First-principles data

When the (110) surface of CsCl-type LaAg (space group Pm-3m) is calculated with DFT-r2SCAN, the workfunction is 2.84 eV. When the (010) Au₃BaCa₂ surface (space group Cmcm) is calculated with DFT-PBE, the workfunction is 2.22 eV.